Computed values

| Formula | Space group | Method | Calculated band gap [eV] |
|---|---|---|---|
| Pb2MnAlO2(BO3)2 | P2_1/c, monoclinic | HSE06 | 3.02 |